## 3C-SiC in F-43m, vacancy on Si's site, charge +2, no free-carrier scattering, 1e20 defects/cm³
r²SCAN + T-matrix and Boltzmann transport results
remark: this method missed its lab check on dopants that give free carriers; the defect's scattering is probably a little low; may not be converged in the phonon mesh; the change in the bonds probably reaches beyond the atoms calculated; rough, as its electronic state depends on the k-points; a lower structure may have been missed; this charge state may not be the stable one
phonon thermal conductivity at room temperature with mean free paths limited to 20 nm by boundary scattering: 26.4 W/(m·K)
phonon thermal conductivity at room temperature with mean free paths limited to 100 nm by boundary scattering: 51.3 W/(m·K)
phonon thermal conductivity at room temperature with mean free paths limited to 1000 nm by boundary scattering: 83.4 W/(m·K)